First-principles data

* CoAl<sub>7</sub>MoNb<sub>2</sub> (space group No. 8): vdW-DF2 mean atomic volume 16.0 Å^3/atom
* AlRbAsH (space group No. 186): DFT-HSE06 mean atomic volume 23.3 Å^3/atom